Compound; Space group; System; Functional; Remark; Result
Co₂Sb₂Sr(101) slab; I4/mmm; 8.0 Å thick film; HISS; -; work function Φ 5.15 eV
AgPd₂Sb; Fm3̄m; -; PET-MAD-S 1.6 (machine-learned potential); -; "GH 17.86 GPa; E_VRH 51.54 GPa; elastic modulus C11 155.4 GPa; elastic modulus C12 146.5 GPa; elastic modulus C44 40.56 GPa; VRH Poisson's ratio 0.443"
Mg₃O₈Sn₂Zn; Imm2; neutral Mg vacancy (6-fold site), 28-atom supercell; CAM-B3LYP; doubtful; calculated maximum gap around the Fermi energy 4.465 eV
Mo₂Nb₂V₃; R3̄m; -; r2SCAN meta-GGA; -; calculated electronic band gap 0.00 eV
AuGaZn₄(110) slab; P4/mmm; 9.7 Å thick film; HISS; -; work function Φ 4.39 eV
GeNi₅(110) slab; Cmme; 6.0 Å thick film; HSEsol; doubtful: it includes the strain energy of another functional's geometry; surface formation energy 1.65 J/m²
Co₃Fe₄(0001) slab; R3̄m; 5.7 Å thick film; r2SCAN meta-GGA; -; surface formation energy 2.60 J/m²
Al6P4AsSb; Pm; -; HSE06 hybrid DFT; -; "calculated maximum gap around the Fermi energy 1.242 eV; calculated HOMO-LUMO gap 1.242 eV"
Ag₇Al; Fm3̄m; Si incorporated on the Al sublattice, substituted fraction x = 1/4; r2SCAN+SOC; doubtful: it includes the strain energy of another functional's geometry; substitution energy 1.04 eV
TaW5Mo; Fmm2; (100) surface, 7.9 Å film; BEEF-vdW; doubtful: it includes the strain energy of another functional's geometry; surface formation energy 3.88 J/m²
BaPtGaSn2; I4mm; Y substituting for Ba, 1 in 5; HSE06 hybrid DFT; -; substitution energy 0.45 eV
CuInNi₄; F4̄3m; neutral In-on-Ni antisite, 24-atom supercell; TASK; "not the ground state; doubtful"; density of electronic states g(E) within roughly 0.4 eV on either side of the Fermi level 0.852 states/eV per atom
Ba2As; Fm-3m; (110) surface, 16.4 Å film; vdW-DF3-opt2; -; work function Φ 2.68 eV
La2YScO6; R3; -; DFT-LDA; -; formation energy -3.77 eV atom⁻¹
Pt₂S₃Se; P2/m; 2D form, 1L; optB88-vdW; -; VBM depth below vacuum 6.25 eV
Cd₄S₅SeZn₂; P3m1; neutral Cd vacancy (site 2 of 4), 36 atoms per supercell, pure elements as reference; r2SCAN meta-GGA; -; formation energy 4.18 eV